{"compound": "monoclinic HfO2", "space_group": "P21/c", "system": "Mn on Hf's site, charge +1, spin 2, about C1 symmetry", "method": "PBEsol on HSE06 geometries", "remark": "the ground state is unsure", "total hafnium spin population [electrons]": 0.02, "total manganese spin population [electrons]": 2.77, "total oxygen spin population [electrons]": 1.22}